DFT results

Mg on Hf's site in a stack of amorphous HfO2 between TiN(001) electrodes, 2.4 Å from the electrode's outer plane at interface 1, at a site bonded to 1 N + 5 O, 8.6×10¹³ per cm²
functional: HSE06
remark: one site in one model
electron transfer to the electrode from the defect (QTAIM/Bader), number of electrons: -0.91
atoms-in-molecules (AIM) net charge on the magnesium atom: 1.76 e